GGA-PBEsol predicts that CdSSe$_{4}$ (No. 31) (remark: doubtful) has an electron band mass of 0.41 m0.

GLLB-SC gives HfZr$_{2}$SiO$_{8}$ (No. 82) (remark: doubtful) an electron band mass of 3.48 m0.

rev-vdW-DF2 gives GeBiSbTe4 (R3m) (-1% isotropic strain within the (0001) plane) (remark: doubtful: the gap is so narrow that the bands may be inverted) an electron band mass of 0.12 m0.

GGA-PBE predicts that ZnZrBr$_{6}$ (No. 148) has an electron band mass of 0.91 m0.

GGA-PBEsol gives matlockite (PbFCl) (P4/nmm) (at 6 GPa) an electron band mass of 0.38 m0.

GGA-PBE predicts that ScCdInO$_{4}$ (No. 74) (under uniaxial strain of +1.5% in the [100] direction) has an electron band mass of 0.26 m0.

LDA gives PbGeO$_{2}$ (No. 36) (with the lattice vectors of SnGeO$_{2}$) an electron band mass of 0.44 m0.

r²SCAN gives SrCaSn$_{2}$O$_{6}$ (No. 225) (at p = 7.5 GPa) an electron band mass of 0.26 m0.

PBE+D3(BJ) predicts that SnSSe (No. 8) ((001) plane strained biaxially by +1.6%, remaining dimensions unchanged) has an electron band mass of 0.42 m0.

GGA-PBE gives In$_{2}$Ga$_{3}$AlP$_{6}$ (No. 8) an electron band mass of 0.12 m0.

r²SCAN gives Ba$_{2}$ZrPbO$_{6}$ (No. 87) an electron band mass of 0.37 m0.

PW91 gives Ga$_{2}$AlAs$_{3}$ (No. 8) (under uniaxial strain of -0.5% in the [100] direction) an electron band mass of 0.04 m0.